DFT-r2SCAN run on an O vacancy with added F near the interface of amorphous Al2O3 on amorphous InGaZn4O7, 0.4 Å into the amorphous Al2O3 from interface 2 (remark: one site in one model; a nearby site is lower; a lower state of another sort isn't counted; includes a wider rearrangement of the stack; an unsure charge correction; a lower structure may be missing; not checked against measurements) finished: binding energy (positive if bound) relative to interstitial F 3.7 Å into the amorphous Al2O3 (Fermi level at the VBM of amorphous InGaZn4O7) = 2.23 eV, binding energy (positive if bound) relative to interstitial F 3.7 Å into the amorphous Al2O3 (Fermi level at mid-gap of amorphous InGaZn4O7) = 2.23 eV, binding energy (positive if bound) relative to interstitial F 3.7 Å into the amorphous Al2O3 (Fermi level at the CBM of amorphous InGaZn4O7) = 2.23 eV